Simulation summary

reaction MoCl5(g) + 11/2 SiHCl3(g) + H2(g) → MoSi2(s) + 7/2 SiCl4(g) + 15/2 HCl(g) by rev-vdW-DF2 (remark: this method missed its lab check, putting depositions too far uphill) => reaction energy (electronic) 1.11 eV, Gibbs reaction energy at 200 °C, all gases at 1 bar each -0.73 eV, Gibbs reaction energy at 300 °C, all gases at 1 bar each -1.10 eV, Gibbs reaction energy at 400 °C, all gases at 1 bar each -1.46 eV
reaction CoCp(CO)2(g) + 5/2 HCHO(g) → Co(s) + 5/2 C2H2(g) + 9/2 CO(g) + 5/2 H2(g) by optB88-vdW//rev-vdW-DF2 (remark: this method missed its lab check, putting depositions too far uphill) => reaction energy (electronic) 7.69 eV, Gibbs reaction energy at 200 °C, all gases at 1 bar each 2.80 eV, Gibbs reaction energy at 300 °C, all gases at 1 bar each 1.94 eV, Gibbs reaction energy at 400 °C, all gases at 1 bar each 1.07 eV
the reaction Ti(CH3)Cl3(g) + 2 SiH4(g) → TiSi2(s) + 2 H2(g) + CH4(g) + 3 HCl(g) by rev-vdW-DF2 (remark: this method missed its lab check, putting depositions too far uphill) => reaction energy (electronic) 0.85 eV, Gibbs reaction energy at 200 °C, all gases at 1 bar each -0.63 eV, Gibbs reaction energy at 300 °C, all gases at 1 bar each -0.93 eV, Gibbs reaction energy at 400 °C, all gases at 1 bar each -1.24 eV
reaction WBr5(g) + 5/2 CH3CH2OH(g) → W(s) + 5/2 CH3CHO(g) + 5 HBr(g), per W atom deposited by optB88-vdW//rev-vdW-DF2 (remark: this method missed its lab check, putting depositions too far uphill) => reaction energy (electronic) 3.40 eV, Gibbs reaction energy at 200 °C, all gases at 1 bar each 0.01 eV, Gibbs reaction energy at 300 °C, all gases at 1 bar each -0.54 eV, Gibbs reaction energy at 400 °C, all gases at 1 bar each -1.10 eV